DFT results

Compound, Symmetry, Functional, Remark, Result
iron monoxide, "P42/mmc, #131", a study of an altermagnet's splitting in HSE06 (with r²SCAN+U's k-mesh correction), from a coarse k-mesh, mean AM spin splitting at the HSE06 level 0.903 eV
Na3O(NO2), "Amm2, #38", HSE06, -, calculated bandgap energy 2.44 eV